DFT results

When MgSc$_3$ (Imm2) is calculated with GGA-PBEsol, the mean distance from Mg to its 12 nearest neighbours is 3.198 Å. When Pd$_2$Pt$_2$Cd$_8$Mg$_3$Zn (Fmm2) is calculated with GGA-PBE, the mean distance from Mg to its 12 nearest neighbours is 2.974 Å.